{"formula": "perovskite-phase SrTiO3 with Hf occupying 1 of the Ti sites in 4 formula units", "case": "film orientation: (001), biaxial strain: 0%, SG: P1", "xc": "LDA", "remark": "not checked against measurements; for one orientation of the dopants; its symmetry isn't settled", "calculated electronic band gap [eV]": 2.19}
{"formula": "1,3-dimethylimidazol-2-ylidene adsorbed on amorphous SiO2 with 4.1 OH per nm²", "case": "adsorbed as the whole molecule, 0.69 per square nanometre", "xc": "r2SCAN+rVV10", "remark": "this method missed its lab check; one small patch, and a learned potential made the glass; the surface is metastable, as it has a lower form; at best metastable, as a reacted form is lower in r2SCAN+rVV10", "adsorbate binding energy E_b (more negative = stronger binding) [eV]": -1.25}
{"formula": "gas-phase dissociative electron attachment e⁻ + AlMe3(OMe2) → AlMe2(OMe2)⁻ (as loosely held pieces) + CH3", "xc": "B2GP-PLYP-D3(BJ)//ωB97X-D3(BJ)", "remark": "not checked against measurements", "0 K thermochemical threshold energy [eV]": 3.35}
{"formula": "bare TiN(100)", "case": "reaction Ru(dmbd)(CO)3 → Ru(dmbd)(CO)2* + CO* (Ru(dmbd)(CO)3 = tricarbonyl(2,3-dimethylbutadiene)ruthenium) at a full inhibitor layer of aniline (bound by aniline → C6H6N* + ½ H2; 4.5 per nm²), 1.78 nm² cell, gas at 10 Pa", "xc": "transition-state theory on optB88-vdW//r2SCAN+rVV10", "remark": "not checked against measurements; from a constrained structure, not a true saddle; its electronic state is in doubt; the final products' energy is unknown; the inhibitors move aside, over an unknown barrier; with estimated vibrations", "log10 of the net rate per site in s⁻¹ at 150 °C, ignoring competing reactions": -43.7, "log10 of the net rate per site in s⁻¹ at 250 °C, ignoring competing reactions": -35.9, "log10 of the net rate per site in s⁻¹ at 350 °C, ignoring competing reactions": -30.5}
{"formula": "gaseous BCl2(Me-amd)", "case": "name: dichloro(N,N'-dimethylacetamidinato)borane", "xc": "binary-encounter-Bethe (BEB) theory on Hartree-Fock orbitals with an ωB97M-V threshold", "remark": "not checked against measurements", "electron collisional ionisation rate coefficient in a Maxwellian plasma with kT_e = 2 eV [m³/s]": 4.9e-16, "electron collisional ionisation rate coefficient in a Maxwellian plasma with kT_e = 3 eV [m³/s]": 3.9e-15, "electron collisional ionisation rate coefficient in a Maxwellian plasma with kT_e = 5 eV [m³/s]": 2.6e-14, "electron collisional ionisation rate coefficient in a Maxwellian plasma with kT_e = 10 eV [m³/s]": 1.4e-13}
{"formula": "Al3Ti", "sg": "I4/mmm", "case": "off-center F on Al's site, the 4d Al site, D022 structure", "xc": "r²SCAN", "remark": "not checked against measurements", "formation energy above that of the most favorable F site, at the Al-rich extreme where the formation energy of a native defect falls to zero [eV]": 2.32, "formation energy above that of the most favorable F site, at the Ti-rich extreme where the formation energy of a native defect falls to zero [eV]": 0.57, "relative formation energy of F (most stable site = 0) at chemical potentials midway between the two limits [eV]": 1.00}
{"formula": "hexagonal LuPtIn", "sg": "No. 189", "case": "crystal structure from r2SCAN", "xc": "r2SCAN + spin-orbit coupling", "⟨v_F⟩ [×10⁵ m/s]": 4.83}
{"formula": "zinc-blende BP", "sg": "F-43m", "case": "interstitial Na, charge +1, no free-carrier scattering, 1e20 defects/cm³", "xc": "PBEsol (partly with r2SCAN force constants) + T-matrix and Boltzmann transport", "remark": "the same calculation in r2SCAN missed its lab check on dopants that give free carriers", "reduction in lattice thermal conductivity at 300 K [%]": 51, "additional thermal resistivity at 300 K [m K/kW]": 2.1}